| Formula | System | Theory | Remark | Electric quadrupole coupling constant C_Q of the O-17 nucleus [MHz] |
|---|---|---|---|---|
| amorphous form of InGaZnO4 | O atom (bonded to 1 Ga and 2 Zn; 3.81 Å from the defect) at an O vacancy (charge 0; the missing O was bonded to 2 In and 1 Zn; nearest metals In at 1.7 Å, In at 2.0 Å, Zn at 2.6 Å, Ga at 3.4 Å and Ga at 3.7 Å) | LAK on r2SCAN geometries | such values missed their lab check; a learned potential made the glass | 4.07 |